Computed values

diamond (C), (O_{C}–Sn_{C}) defect complex, charge +1, spin 1/2, about Cs symmetry, nucleus: C with 4 C at 1.53 to 1.55 Å, 2.32 Å from the atom with the most spin, mean of 2 alike
functional: HSE06
A_iso(¹³C): 39.4 MHz
dipolar ¹³C hyperfine coupling constant T (A∥ = a_iso + 2T): 5.47 MHz
atomic spin population (Voronoi partitioning): 0.043 electrons
s-orbital spin population in the atom's PAW sphere: 0.006 electrons
atomic p spin population ρp (PAW sphere): 0.026 electrons

4H-SiC, S_{Si} defect, 4H polytype, charge -1, spin 1/2, on the quasi-cubic site of Si, about Cs symmetry, nucleus: C with 3 Si at 1.86 to 1.88 Å and 1 S at 1.92 Å, with the most spin, mean of 2 alike
functional: r²SCAN on HSE06 geometries
remark: in a test radical the isotropic part was over 25% off the all-electron value
A_iso(¹³C): 126 MHz
dipolar ¹³C hyperfine coupling constant T (A∥ = a_iso + 2T): 17.4 MHz